DFT results

crystal & case & functional & remark & mean Cl-Hf ICOHP (added Cl bonded to 1 Hf) [eV] & mean Cl-Hf bond order ICOBI (added Cl bonded to 1 Hf) \\
\hline
(001) surface of hydroxylated monoclinic HfO₂, 7.6 bridging OH groups per nm², following adsorption of 3.8 HCl per nm² & in-plane supercell area: 1.05 nm2 & r2SCAN+rVV10 & from a provisional projection & -3.62 & 0.57 \\